DFT results

formula  method  remark  segregation energy from the same defect in bulk CuAl2 (negative if bound) [eV]
diffusion of the pair of substitutional Ru and a vacancy on Cu sites along the (211) twin boundary in θ-CuAl2  RPBE  not checked against measurements  -0.59